crystal	space group	functional	remark	highest optical phonon frequency at Γ [cm^-1]
CuRbSe	P63/mmc	DFT-r2SCAN	without LO-TO splitting	182